Computed values

At the r2SCAN+rVV10 level, La2GeBr2 [R-3m] shows a volume of 33.4 Å³ per atom.

According to rev-vdW-DF2, Hf2TiSSe5 [P3m1] has an energy of formation of -1.33 eV per atom.

According to PBEsol, CsLaZnF₆ [No. 149] has a bulk modulus of 25 GPa.

At the PET-OMat-S (machine-learned potential) level, ErAlSi2 [P-3m1] shows a lowest optical phonon at the zone centre (negative if imaginary) of 73.08 cm⁻¹.

At the HSEsol level, C₁₈H₁₄O₂Se₂ [No. 2] shows a calculated smallest direct gap of 1.467 eV.

At the rSCAN level, manganese monoarsenide (MnAs) [No. 194] (remark: doubtful: it includes the strain energy of another functional's geometry) shows an energy of formation of -0.37 eV per atom. Experimentally, it has a formation enthalpy of -14 kcal/mol, or -0.304 eV/atom (298 K).

According to r²SCAN, La4PtZn2Pd [Pmm2] (on the lattice of La4PtNi2Pd) has a mean distance to the nearest neighbour of 2.902 Å and a mean distance from the Zn site to its 9 nearest neighbours of 3.006 Å.

At the MS-B86bl level, Sr₆In₂O [No. 225] (remark: doubtful: it includes the strain energy of another functional's geometry) shows an energy of formation of -0.74 eV per atom.